Computed values

According to r2SCAN+rVV10 shifted to the HSE06 gap, Cs3ScCl6 (C2/c) has an onset of direct absorption at 1 per μm of 5.78 eV, a calculated onset above band gap of 0.14 eV, an onset of direct absorption at 10 per μm of 5.89 eV, a direct absorption at 589 nm of 0.00 per μm and an efficiency of an ideal solar cell 0.5 μm thick by direct absorption of 0.0 %.
According to r2SCAN shifted to the HSE06 gap, monoclinic GaAl$_2$N$_3$ (Cm, monoclinic) has an onset of direct absorption at 1 per μm of 4.72 eV, a calculated onset above band gap of 0.03 eV, an onset of direct absorption at 10 per μm of 5.51 eV, a direct absorption at 589 nm of 0.00 per μm and an efficiency of an ideal solar cell 0.5 μm thick by direct absorption of 0.0 %.
At the r2SCAN+U shifted to the HSE06 gap level, NaMgMoF6 (P-31c) shows an onset of direct absorption at 1 per μm of 8.09 eV, a calculated onset above band gap of 3.51 eV, an onset of direct absorption at 10 per μm of 8.23 eV, a direct absorption at 589 nm of 0.00 per μm and an efficiency of an ideal solar cell 0.5 μm thick by direct absorption of 0.0 %.
According to r2SCAN+rVV10 shifted to the HSE06 gap, triclinic Sc(OH)I$_2$·5H$_2$O (P$\bar{1}$, triclinic) has an onset of direct absorption at 1 per μm of 4.85 eV, a calculated onset above band gap of 0.05 eV, an onset of direct absorption at 10 per μm of 6.07 eV, a direct absorption at 589 nm of 0.00 per μm and an efficiency of an ideal solar cell 0.5 μm thick by direct absorption of 0.0 %.
According to r2SCAN shifted to the HSE06 gap with spin–orbit coupling, triclinic C$_4$H$_9$Br$_2$NO$_2$Pb$_2$ (P$\bar{1}$, triclinic) has an onset of direct absorption at 1 per μm of 3.71 eV, a calculated onset above band gap of 0.10 eV, an onset of direct absorption at 10 per μm of 3.87 eV, a direct absorption at 589 nm of 0.00 per μm and an efficiency of an ideal solar cell 0.5 μm thick by direct absorption of 0.5 %.
At the r2SCAN+rVV10 shifted to the HSE06 gap level, Na5CaBr7 (Cmcm) shows an onset of direct absorption at 1 per μm of 5.42 eV, a calculated onset above band gap of 0.09 eV, an onset of direct absorption at 10 per μm of 6.21 eV, a direct absorption at 589 nm of 0.00 per μm and an efficiency of an ideal solar cell 0.5 μm thick by direct absorption of 0.0 %.
At the r2SCAN+U shifted to the HSE06 gap level, rhombohedral TlCeIn$_2$I$_6$ (R3, rhombohedral) shows an onset of direct absorption at 1 per μm of 3.41 eV, a calculated onset above band gap of 0.42 eV, an onset of direct absorption at 10 per μm of 4.53 eV, a direct absorption at 589 nm of 0.00 per μm and an efficiency of an ideal solar cell 0.5 μm thick by direct absorption of 1.0 %.
According to r2SCAN+rVV10 shifted to the HSE06 gap, C9H14CdKN3O10 (P-1) has an onset of direct absorption at 1 per μm of 6.41 eV, a calculated onset above band gap of 0.12 eV, an onset of direct absorption at 10 per μm of 6.59 eV, a direct absorption at 589 nm of 0.00 per μm and an efficiency of an ideal solar cell 0.5 μm thick by direct absorption of 0.0 %.